Simulation summary

Na4C4PN3 in Fmm2 was studied in r2SCAN, where its avg. NN distance (P) equals 1.567 Å. Within HSE06, Al2As2BIn2P3 in No. 8 is found to have an avg. NN distance (P) of 2.115 Å and an avg. NN distance (As) of 2.339 Å. Within r2SCAN, Ba2Br2CP2 in No. 12 is found to have an avg. NN distance (P) of 1.636 Å.